DFT results

Formula, Symmetry, Case, Method, Remark, Work function [eV], observed
monoclinic Ni3Sn4, C2/m, "(0 0 1) slab, 9.9 Å film", PBE, -, 4.0, -
PtCu4, R-3m, "(10-11) surface, 6.8 Å film", PBEsol, -, 4.9, -
Li3Al2, -, "slab cut parallel to the (10-11) plane, about 11 Å thick ({411} on the underlying cubic axes), with Zn for the outermost Li", PBE+D3, -, 3.8, -
tetragonal CuSnO2, P4mm, "ultrathin sheet, 3 layers", PBE+D3(BJ), "doubtful: the k-mesh, or the interpolation on it, may be too coarse", 5.0, -
β-tin Si, I41/amd, "(001) surface, 4.0 Å film", BLYP, -, 3.7, "Si (Fd-3m): work function 4.8 eV (single crystal, (001) face, clean 2x1 reconstructed surface, doping below 1e18 cm-3, photoemission yield spectroscopy)"
hexagonal ZrCo6Ge6, P6/mmm, "(10-11) slab, 7.6 Å film", r²SCAN, -, 4.9, -
InN (indium nitride), -, "slab cut parallel to the (110) plane, about 8 Å thick, with Ti for the outermost In", PBEsol, -, 3.4, -
PdIn2, -, "(010) film, about 7 Å thick ({100} on the underlying tetragonal axes), with Sn for the outermost In", WC, -, 4.1, -
monoclinic CoAl2, P2/m, "(0 0 1) slab, 19.0 Å film", PBE, -, 4.4, -
rhombohedral MnNiTe2, R-3m, "(11-20) slab, 7.6 Å film", PBEsol, -, 4.6, -
SnSiTe, -, sheet, PBEsol, -, 4.8, -
trigonal ordered W0.5Mo0.5N, P3m1, "(11-20) slab, 4.4 Å film", PBEsol, -, 3.7, -
GaAs, -, "(110) film, about 10 Å thick, with N for the outermost As", PBE+D3, -, 4.8, -
orthorhombic iron tetraboride, -, "(0 0 1) slab, 7.5 Å film", r²SCAN, doubtful, 5.4, -
CrWB2, Amm2, "(010) surface, 6.1 Å film", rVV10, doubtful, 5.0, -
epsilon-Au3In, -, "(1 0 0) slab, 9.4 Å film", revPBE+D3, -, 4.6, -